Calculated properties

As4 I1 K1 O6 (P6/mmm), electrons
functional: HSE06 + SOC
maximum power factor divided by relaxation time at 300 K: 9.6 ×10¹⁰ W/(m K² s)
maximum power factor divided by relaxation time at 600 K: 29 ×10¹⁰ W/(m K² s)
maximum power factor divided by relaxation time at 900 K: 53 ×10¹⁰ W/(m K² s)

Fe1 Ge1 Mn1 Ta1 (F-43m)
functional: DFT-r2SCAN
max. EO coefficient r<sub>ij</sub>: 0.16 pm/V
largest product of the cubed refractive index and the Pockels coefficient: 23.2 pm/V
max. EO figure of merit n³r/ε<sub>r</sub> (ε<sub>r</sub> parallel to the field): 0.38 pm/V
RI: 5.278

gamma-Na2BeF4 (Pnma), at 300 K
functional: DFT-r2SCAN
a-axis lattice thermal conductivity: 1.9 W/m·K
phonon thermal conductivity along b: 2.8 W/m·K
lattice thermal conductivity κ<sub>l</sub> in the c direction: 3.1 W/m·K

mullite-type BiMn<sub>2</sub>O<sub>5</sub>
functional: r2SCAN+U and HSE06
wavenumber of the most intense infrared band: 399 cm^-1
integrated molar absorption coefficient of the strongest IR band: 1804 km/mol
sum of IR intensities: 8355 km/mol
highest longitudinal-optic (LO) polar mode frequency: 705 cm^-1

Na1 P1 Sr1 (P-62m)
functional: r2SCAN + SOC
Seebeck coefficient S<sub>a</sub> of the undoped material at 900 K: -717 μV/K
c-axis Seebeck coefficient α<sub>c</sub> (undoped, T = 900 K): -556 μV/K

C2 Cd1 K2 O6 (R-3m)
functional: DFT-r2SCAN
remark: without LO-TO splitting
highest Γ-point phonon frequency: 1414 cm^-1

zircon-type neodymium orthovanadate, at T = 300 K
functional: DFT-r2SCAN
upper cut-off frequency enclosing 50% of the integrated spectral thermal conductivity κ(ω) for 100 nm grains: 73 cm^-1
upper cut-off frequency enclosing 90% of the integrated spectral thermal conductivity κ(ω) for 100 nm grains: 186 cm^-1

CaGaIrO6 (P-31c), at 600 K
functional: DFT-r2SCAN
a-axis lattice thermal conductivity: 2.6 W/m·K
phonon thermal conductivity along b: 2.6 W/m·K
lattice thermal conductivity κ<sub>l</sub> in the c direction: 1.6 W/m·K